Computed values

1. amorphous-phase InGaZnO4, Ga atom (bonded to 4 O; 3.48 Å from the defect) at an O vacancy (charge 0; the missing O was bonded to 3 In and 1 Ga; nearest metals In at 1.7 Å, In at 2.2 Å, Ga at 2.2 Å, In at 2.3 Å and Ga at 3.5 Å): LAK on r2SCAN geometries (remark: such values missed their lab check; a learned potential made the glass; it may ionize in a larger cell) gallium-71 quadrupolar coupling C_Q 23.5 MHz